We ran LDA on tetragonal Pd₄SiGe₃ (I4mm) and found that its near-Fermi-level density of states (DOS, window half-width ≈ 0.4 eV) is 0.260 states/eV per atom.

We ran PBEsol on a neutral germanium vacancy (site 1 of 3) in monoclinic Ge₃Si₃N₈ (Pm) (28 atoms per supercell, pure elements as reference) (remark: doubtful) and found that its defect formation energy is 9.3 eV.

We ran PET-MAD-S 1.6 (machine-learned potential) on a neutral hafnium vacancy (3-fold site) in trigonal Hf₂SSeTe₂ (P3m1) (24 atoms per supercell, pure elements as reference) (remark: doubtful: it includes the strain energy of another functional's geometry) and found that its defect formation energy is 5.0 eV.

When the rhombohedral AuAg(101̄0) surface (R3̄m) (film thickness 5.1 Å) is calculated with PBEsol, the near-Fermi-level density of states (DOS, window half-width ≈ 0.2 eV) is 0.316 states/eV per atom.

We ran LDA on GeSiO4 (I41md) (remark: doubtful: it includes the strain energy of another functional's geometry) and found that its heat of formation is -2.5 eV atom⁻¹.

When the trigonal Zn₄S₃Se(112̄0) surface (P3m1) (film thickness 5.7 Å) is calculated with revPBE, the computed lowest direct band-gap energy E_dir is 2.730 eV.

We ran MACE-MPA-0 (machine-learned potential) on NiZnSe2 (R-3m) and found that its elastic modulus C44 is 31.98 GPa, its Poisson's ratio (Hill) is 0.332, its longitudinal sound velocity v_l (polycrystalline) is 4.368 km/s, its S-wave velocity of the polycrystalline material is 2.191 km/s and its θ_D from elastic constants is 281.4 K.

When the monoclinic Cd₅S₃Se₂(010) surface (Cm) (film thickness 6.4 Å) is calculated with PBE, the mean nearest-neighbour (NN) spacing is 2.534 Å, the distance between the top and bottom atomic planes of the slab is 4.715 Å and the minimum interatomic distance is 2.482 Å.